First-principles data

PBEsol ΔSCF on r²SCAN+rVV10 geometries run on bare Co(0001), surface Co atom (bonded to 9 Co, and to Mo of the adsorbate; 0.1 Å below the adsorbate-free surface's top heavy atom) beside the adsorbed product of the step MoO2Cl2 → MoO2Cl* + Cl*, coverage 1.19 per nm² (remark: its lab check passed, but had no case like this; its calibration, in a metal, may not carry over; the product may have lower forms; about the mean of a spin-split line) finished: Co 2p3/2 binding energy (referenced to the Fermi level, calibrated to one measured line) = 778.50 eV